{"formula": "3C-SiC (110)/PdSn interface", "xc": "DFT-r2SCAN", "interfacial energy σ [J/m^2]": 2.28}
{"formula": "P213 PtAl(110) on Pnma SrZrO3(001)", "xc": "r²SCAN+rVV10", "remark": "this method failed a lab check: work of separation", "work of separation [J/m^2]": 1.97}
{"formula": "SrV₂O₆ (001) on a MgTi₂O₅ (001) substrate", "xc": "r²SCAN+rVV10", "work of separation [J/m^2]": 1.30, "shortest film–substrate distance [angstrom]": 2.01, "interface dipole Δ [eV]": -0.19}
{"formula": "BaSnO₃ (100) on a hexagonal CdS (101̄0) substrate", "xc": "r²SCAN+rVV10", "work of separation [J/m^2]": 0.87, "shortest film–substrate distance [angstrom]": 2.25, "interface dipole Δ [eV]": -1.35}
{"formula": "Ta2Ni on AlGaN2(0001)", "xc": "DFT-r2SCAN", "interfacial energy σ [J/m^2]": 1.06}
{"formula": "NiAl (110) on a cubic GaN (110) substrate", "xc": "r²SCAN+rVV10", "remark": "this method failed a lab check: work of separation", "work of separation [J/m^2]": 1.89}
{"formula": "Si (001)/TiSi interface, with interfacial B", "xc": "DFT-r2SCAN", "interfacial energy σ [J/m^2]": 1.55}
{"formula": "O-terminated diamond (110)/PdSn interface", "xc": "DFT-r2SCAN", "interfacial energy σ [J/m^2]": 1.60}
{"formula": "c-BN (110)/TiNi interface", "xc": "r²SCAN with HSE06 band edges", "remark": "this method failed its lab check", "Schottky barrier height for electrons [eV]": 3.18, "Schottky barrier height for holes [eV]": 2.60}
{"formula": "cubic ZnS (110)/CuAlSe₂ (110)", "xc": "r²SCAN+rVV10 with HSE06 band edges", "remark": "this method missed its lab check", "conduction band offset ΔEc (positive if lower in CuAlSe₂) [eV]": 0.07}
{"formula": "Fm-3m NiO(100) on P42/mnm TiO2(100)", "xc": "r²SCAN+rVV10 with HSE06 band edges", "valence band offset ΔEv (positive if lower in TiO₂) [eV]": 0.75, "conduction band offset ΔEc (positive if lower in TiO₂) [eV]": 2.01}
{"formula": "F as an interstitial at the interface of In0.25Ga0.75N on GaN(0001)", "case": "2.85×10¹⁴ per cm²", "xc": "DFT-r2SCAN", "E_rel of an interstitial in the GaN interior vs. the main interface site [eV]": 0.65, "energy at an interstitial site in the interface with respect to the main interfacial site [eV]": 0.00, "E_rel of an interstitial in the In₀.₂₅Ga₀.₇₅N interior vs. the main interface site [eV]": -0.03}